PbSiC<sub>2</sub> (space group Pmm2), under 2 GPa pressure
functional: r²SCAN+rVV10
distance from Pb to its farthest first-shell neighbor: 2.663 Å
volumetric strain: -3.556 %

SnGePb6 (space group Pmm2), at 0.5 GPa
functional: r2SCAN
distance from Pb to its farthest first-shell neighbor: 2.980 Å
volumetric strain: -1.438 %

Pb<sub>3</sub>SnS<sub>2</sub>Se<sub>2</sub> (space group Pmm2), uniaxially strained by +1% along [100]
functional: HSE06
distance from Pb to its farthest first-shell neighbor: 3.183 Å

ludlockite PbFe<sub>4</sub>As<sub>10</sub>O<sub>22</sub>, ε<sub>biax</sub> = -0.5% in the (001) plane
functional: r²SCAN+rVV10
remark: not the ground state
distance from Pb to its farthest first-shell neighbor: 2.912 Å

TaPb<sub>2</sub> (space group Fddd)
functional: r2SCAN
distance from Pb to its farthest first-shell neighbor: 3.749 Å

Pb<sub>5</sub>GeO<sub>8</sub> (space group P-1), ε<sub>biax</sub> = -2% in the (001) plane
functional: r²SCAN+rVV10
distance from Pb to its farthest first-shell neighbor: 2.573 Å
out-of-plane strain normal to (001): 2.025 %

red lead (space group Pbam), ε<sub>biax</sub> = -1% in the (001) plane
functional: HSE06
distance from Pb to its farthest first-shell neighbor: 3.150 Å
out-of-plane strain normal to (001): 0.329 %

PbGe<sub>2</sub>Si<sub>5</sub> (space group Pmm2)
functional: r2SCAN
distance from Pb to its farthest first-shell neighbor: 2.605 Å